First-principles data

r2SCAN with spin-orbit coupling gives Ni3K2Se4 (space group No. 70) (temperature: 600, doping: 19) an electron conductivity effective mass at 600 K and a carrier concentration of 10¹⁹ cm⁻³ of 1.36 m₀, a maximum n-type power factor at 600 K (τ = 10 fs) of 30.7 μW/(cm K²), a maximum n-type power factor along the best axis at 600 K (τ = 10 fs) of 40.5 μW/(cm K²), a conductivity mass of holes (p = 10¹⁹ cm⁻³, T = 600 K) of 1.78 m₀, a power factor S²σ at optimal hole doping at 600 K for a relaxation time of 10 fs of 22.3 μW/(cm K²) and a (S²σ)_max for hole doping along the highest-PF axis (CRTA, τ = 10 fs, T = 600 K) of 34.8 μW/(cm K²). r2SCAN with spin-orbit coupling gives LiGe3SbTe5 (space group No. 160) (temperature: 600, doping: 19) an electron conductivity effective mass at 600 K and a carrier concentration of 10¹⁹ cm⁻³ of 0.40 m₀, a maximum n-type power factor at 600 K (τ = 10 fs) of 25.3 μW/(cm K²), a maximum n-type power factor along the best axis at 600 K (τ = 10 fs) of 32.5 μW/(cm K²), a conductivity mass of holes (p = 10¹⁹ cm⁻³, T = 600 K) of 0.39 m₀, a power factor S²σ at optimal hole doping at 600 K for a relaxation time of 10 fs of 22.9 μW/(cm K²) and a (S²σ)_max for hole doping along the highest-PF axis (CRTA, τ = 10 fs, T = 600 K) of 26.5 μW/(cm K²).